Q: What does SevenNet-0 (machine-learned potential) give for Sr2CaAl3 in P4/mmm (remark: without LO-TO splitting)?
A: The highest zone-center phonon is 211 cm-1.

Q: What does SevenNet-l3i5 (machine-learned potential) give for PrSeF in P4/nmm?
A: The bulk modulus is 91 GPa.

Task: estimate the PET-OMat-S (machine-learned potential) result for HfZrZn in P63/mmc.
Answer: volume 20 Å³/atom

Q: What does WC give for ZrPdAl in P63/mmc?
A: The density of states within about 0.2 eV of the Fermi level is 0.483 states/eV per atom.